compound, space group, case, functional, remark, result
BaFeSi4O10, P21212, "(001) surface, ending in Ba over 2 O", r2SCAN+U, -, out-of-plane displacement of outer barium atoms (positive away from the slab centre) -0.71 Å
Y-Co-Ga compound Y5Co5Ga, Cmcm, "(001) surface plane, terminated by half a plane of Ga over Co", r²SCAN, -, mean in-plane tensile surface stress 1.5 N/m
lithium tungsten oxide (Li4WO5), P-1, "point defect V_O, 2i site at (0.28, 0.01, 0.25), under the growth conditions most favorable for the defect", r2SCAN with HSE06 band edges, further charges may be stable, formation energy with the Fermi level at midgap -0.71 eV
calcium aluminum arsenide (Ca3Al2As4), C2/c, vanadium-for-Al substitution, r2SCAN with HSE06 band edges, -, "zero-phonon transition energy for hole capture by the q = -1 defect 1.05 eV; relaxation energy E_rel (hole capture, initial charge -1) 0.33 eV; mean phonon energy Eph for capture of a hole by the -1 charge state 26 meV; lower bound on the electron–phonon coupling strength (Huang–Rhys S) for hole capture at defect charge -1 12.7; classical energy barrier for hole capture by multiphonon emission at charge -1 0.39 eV; emission peak energy for radiative hole capture in charge state -1 0.72 eV"
Ba8V7O22, C2/m, "(001) surface, ending in Ba over O", r2SCAN+U, "The ionisation energy lies outside the usual range, so it may be wrong", surface energy σ 0.5 J/m^2
MgGa2Br2Cl6, P-3, -, r2SCAN+rVV10, "The exfoliation energy lies outside the usual range, so it may be wrong", lattice strain on going from bulk to free-standing monolayer -0.2 %; interlayer distance in the bulk crystal 10.58 Å; shortest interlayer contact distance d_min 3.86 Å
MgPSeS2, C2/m, "Cl on S's site, in the growth that favours it most", r2SCAN+rVV10 with HSE06 band edges, -, formation energy with the Fermi level at midgap 1.52 eV
zinc oxide (ZnO2), Pa-3, "(110) surface plane, terminated by O over Zn2O2, from the bulk band edges", HSE06, -, E_vac − E_CBM 2.3 eV
lithium copper tungsten oxide (Li2CuW2O8), P-1, "(101) surface plane, terminated by Li over O and O", r²SCAN, -, out-of-plane displacement of outer lithium atoms (positive away from the slab centre) -0.52 Å
Pb0.873Sn0.127S, Fm-3m, configurationally random alloy, r2SCAN+rVV10, -, heat of formation -0.6 eV/atom
Ca-La-Sn compound CaLaSn, I4/mmm, "(103) surface plane, terminated by half a plane of Ca over La", r²SCAN, -, mean in-plane tensile surface stress 0.5 N/m
Bi2S6O21 (001) surface, P-1, "terminated by O over O and S, from the bulk band edges", r²SCAN, -, IP 9.5 eV